{"compound": "Au-Cu-Sn-Bi compound Au₃Cu₃Sn₅Bi", "space_group": "P3m1", "system": "Ag-on-Au substitution (Ag_{Au}) (site 2 of 3), with 16.7% silver", "method": "DFT (r2SCAN)", "unit-cell parameter a [Å]": 4.298, "unit-cell parameter c [Å]": 15.97, "mean distance between the dopant and its 8 nearest neighbours [Å]": 2.885, "change in cell volume per atom [%]": 0.097}
{"compound": "CaF2-type NiSi₂", "system": "Mn-on-Ni substitution (Mn_{Ni}), substituted fraction x = 1/8", "method": "DFT (LDA)", "unit-cell parameter a [Å]": 5.339, "mean distance between the dopant and its 8 nearest neighbours [Å]": 2.272, "change in cell volume per atom [%]": -1.067}
{"compound": "SnZrS₂Se₂", "space_group": "P3m1", "method": "r2SCAN+D3(BJ)", "unit-cell parameter a [Å]": 3.736, "unit-cell parameter c [Å]": 12.08}
{"compound": "scandium indium gallium nitride Sc₂In₃GaN₆", "space_group": "P4mm", "method": "DFT (PBE)", "unit-cell parameter a [Å]": 3.244, "unit-cell parameter c [Å]": 13.73}
{"compound": "antifluorite Mg₂Sn", "space_group": "Fm-3m", "system": "Al-on-Sn substitution (Al_{Sn}), substituted fraction x = 1/8", "method": "DFT (PBEsol)", "unit-cell parameter a [Å]": 6.725, "mean distance between the dopant and its 8 nearest neighbours [Å]": 2.835, "change in cell volume per atom [%]": -0.729}
{"compound": "silver sulfide Ag₂S", "space_group": "Cmcm", "system": "N-on-S substitution (N_{S}), substituted fraction x = 1/8", "method": "DFT (PBE)", "unit-cell parameter a [Å]": 4.453, "b [Å]": 7.463, "unit-cell parameter c [Å]": 7.880, "mean distance between the dopant and its 5 nearest neighbours [Å]": 2.146, "change in cell volume per atom [%]": -3.608}
{"compound": "Cd₆SSe₄Te", "space_group": "P3m1", "method": "DFT (PBE)", "unit-cell parameter a [Å]": 4.399, "unit-cell parameter c [Å]": 21.58}
{"compound": "CdZnTe2", "space_group": "R3m", "system": "Sb substituting for Cd, 1 in 7", "method": "DFT (PBE)", "unit-cell parameter a [Å]": 4.511, "unit-cell parameter c [Å]": 22.76, "mean distance between the dopant and its 4 nearest neighbours [Å]": 3.004, "change in cell volume per atom [%]": 1.954}
{"compound": "Fe₂SeTe", "space_group": "P-6m2", "system": "As-on-Se substitution (As_{Se}), substituted fraction x = 1/8", "method": "DFT (PBE)", "unit-cell parameter a [Å]": 3.993, "unit-cell parameter c [Å]": 5.050, "mean distance between the dopant and its 6 nearest neighbours [Å]": 2.591, "change in cell volume per atom [%]": -0.414}
{"compound": "zinc-blende CdSe", "space_group": "F-43m", "method": "DFT (PBEsol)", "unit-cell parameter a [Å]": 6.090, "measured": "a = 6.05 Å (cubic, 300 K)"}
{"compound": "SnGeSeTe", "space_group": "R3m", "system": "I substituting for Te, 1 in 7", "method": "DFT (PBEsol)", "unit-cell parameter a [Å]": 4.227, "unit-cell parameter c [Å]": 20.50, "mean distance between the dopant and its 3 nearest neighbours [Å]": 3.105, "change in cell volume per atom [%]": 0.855}
{"compound": "indium gallium nitride InGa₂N₃", "space_group": "P3m1", "system": "Ge-on-Ga substitution (Ge_{Ga}) (site 4 of 4), with 25% germanium", "method": "DFT (PBEsol)", "unit-cell parameter a [Å]": 3.312, "unit-cell parameter c [Å]": 16.28, "mean distance between the dopant and its 4 nearest neighbours [Å]": 1.968, "change in cell volume per atom [%]": 1.529}
{"compound": "platinum palladium nickel germanide PtPd₂NiGe₄", "space_group": "Pm", "system": "As-on-Ge substitution (As_{Ge}) (next to 2 Ni, 3 Pd and 1 Pt), with 6.25% arsenic", "method": "DFT (PBE)", "unit-cell parameter a [Å]": 5.704, "b [Å]": 3.633, "unit-cell parameter c [Å]": 6.190, "mean distance between the dopant and its 6 nearest neighbours [Å]": 2.565, "change in cell volume per atom [%]": 0.418}
{"compound": "yttrium scandium nitride Y₂Sc₃N₅", "space_group": "C2/m", "method": "DFT (r2SCAN)", "unit-cell parameter a [Å]": 10.95, "b [Å]": 3.309, "unit-cell parameter c [Å]": 8.118}
{"compound": "MgO", "space_group": "Fm-3m", "system": "Cu substituting for Mg, 1 in 16", "method": "DFT (r2SCAN)", "unit-cell parameter a [Å]": 4.197, "mean distance between the dopant and its 6 nearest neighbours [Å]": 2.125, "change in cell volume per atom [%]": 0.171}
{"compound": "Ti-Co-Al compound Ti₃Co₄Al₅", "space_group": "Pm", "system": "Mg-on-Ti substitution (Mg_{Ti}) (site 3 of 3), substituted fraction x = 1/6", "method": "DFT (PBEsol)", "unit-cell parameter a [Å]": 5.454, "b [Å]": 3.597, "unit-cell parameter c [Å]": 8.586, "mean distance between the dopant and its 12 nearest neighbours [Å]": 2.711, "change in cell volume per atom [%]": 0.713}